DFT results

1. BaLaPd₂Sn₄ (space group Amm2, #38): r2SCAN Vzz at the Ba nucleus 4.10 ×10²¹ V/m², EFG asymmetry parameter η at the Ba site 0.61, unsigned quadrupole coupling constant (QCC) of Ba 23.4 MHz, Ba NQR frequency ν_NQR (highest line) 12.4 MHz, Vzz at the La nucleus 4.31 ×10²¹ V/m², EFG asymmetry parameter η at the La site 0.67
2. TiAuZnAl (space group Pmmm, #47): r2SCAN cell volume per atom 16 Å³ per atom
3. LaRhBi₂ (space group I4/mmm, #139): r2SCAN+rVV10 absorptive part of the interband relative permittivity at 0.5 eV 76, absorptive part of the interband relative permittivity at 0.75 eV 54, absorptive part of the interband relative permittivity at 1 eV 34, absorptive part of the interband relative permittivity at 1.25 eV 23, absorptive part of the interband relative permittivity at 1.5 eV 18, absorptive part of the interband relative permittivity at 2 eV 13
4. C20H12Br5I (space group P-1): r2SCAN+rVV10 average atomic basin volume of carbon from Bader analysis 10.4 Å³, average atomic basin volume of hydrogen from Bader analysis 6.6 Å³, average atomic basin volume of iodine from Bader analysis 47.0 Å³, average atomic basin volume of bromine from Bader analysis 36.5 Å³
5. Ag₆Te₂Se (space group C2/c, #15): r2SCAN+rVV10 average atomic basin volume of silver from Bader analysis 19.1 Å³, average atomic basin volume of tellurium from Bader analysis 31.2 Å³, average atomic basin volume of selenium from Bader analysis 25.2 Å³
6. Zn2GaSbO6 (space group R3): r2SCAN conduction-band effective mass 0.25 m0
7. Zr₆TaRh₅ (space group Immm, #71): r2SCAN ε′(633 nm) -6.9, ε″(633 nm) 23
8. BaFe₂Se₃ (space group Pm, #6): r2SCAN+rVV10 heat of formation -1.1 eV/atom
9. SrNi₅Si₂ (space group Immm, #71): r2SCAN unscreened Drude plasma frequency ħω_p 3.76 eV, minimum Drude plasma frequency over polarization directions 2.88 eV, lowest plasmon energy 16.22 eV, localised surface plasmon Q factor (−ε1/ε2) for 633 nm light 0.45, solar absorptivity of the opaque material 38 %, T_lum (film thickness 10 nm) 30 %
10. Ca₂ZnAsP (space group Cmc2₁, #36): r2SCAN elastic stiffness C11 134 GPa, elastic stiffness C12 35.3 GPa, elastic stiffness C13 32.1 GPa, elastic stiffness C22 95.9 GPa, elastic stiffness C23 35.4 GPa, elastic stiffness C33 79.7 GPa
11. CsK₂TaPo₄ (space group I-42m, #121): r2SCAN+rVV10 Vzz at the Po nucleus 9.20 ×10²¹ V/m², EFG asymmetry parameter η at the Po site 0.06
12. NiGa₂SnO₆ (space group R3, #146): r2SCAN+U m* of holes parallel to the (001) plane 5.7 m0, c-axis hole mass mh,c 32 m0